Computed values

monoclinic AgAs2La2O (C2/m), uniaxially strained by +1.6% along [001] by HSE06 => computed minimum direct energy gap 0.515 eV, strain energy E_s 1.119 meV per atom, σ (uniaxial, tension positive) 0.943 GPa
tetragonal Ga2MgN4Si (I-42m) by mBJ => conduction-band effective mass 0.31 m_e
rhombohedral Sc-Ru-Cu-Zn compound Sc4RuCu2Zn (R-3m) by r²SCAN+rVV10 => average DOS within approximately ±0.2 eV of the Fermi level 0.628 states/eV per atom
L10 MnGa (P4/mmm), +3% uniaxial strain along [110], other dimensions held by LDA (remark: not the ground state) => magnetic moment per atom 0.0 μB per atom